DFT results

Crystal & Symmetry & Case & Theory & Result \\
\hline
tetragonal LaCoBC & P4/nmm, tetragonal & (0 0 1)-oriented surface, 7.7 Å thick film & PBEsol & DOS near E$_{F}$ (about ±0.2 eV) 0.961 states/eV per atom; maximum local spin moment 0.168 μB \\
Hf6AlAs2 & P-62m & (10-10) surface, 12.5 Å film & HSE06 & DOS near E$_{F}$ (about ±0.2 eV) 0.565 states/eV per atom \\